Calculated properties

| Formula | Case | Theory | Remark | Result |
|---|---|---|---|---|
| OH-covered SiO$_{2}$ (0001) surface (α-quartz model) with 9.7 silanediol-type hydroxyls per nm², counted as OH | etch step (*O)2SiF2 + HF(g) + H2O(g) → (*O)SiF3 + *OH + H2O(g) (HF breaking the Si-O back bond, with H2O as the proton's relay), 1.44 nm² cell | rev-vdW-DF2//r²SCAN+rVV10 | r2SCAN+rVV10 missed its lab check on barriers; a higher saddle may lie on the way; a lower path may exist; the saddle covers only a later part of the step | ΔE‡ relative to the adsorbed state 1.29 eV; energy of the transition state relative to the isolated reactants -0.01 eV |
| clean silicon (001) 2×1 surface with SB steps of the rebonded type | reaction SiH4(g) → SiH3* + H* (dissociative adsorption) at the two atoms of the upper terrace's last dimer (bare Si and bare Si), 4.73 nm² cell | HSE06-D3(BJ)//r²SCAN+rVV10 | r2SCAN+rVV10 missed its lab check on barriers; the steps were kept buckled, though a level form with spins is lower in some methods | transition-state energy relative to the adsorbed state 0.37 eV; apparent activation energy (TS relative to the separated reactants) -0.19 eV; reverse activation energy 2.05 eV; maximum uphill energy along the reaction pathway, from any state to any later one 0.37 eV |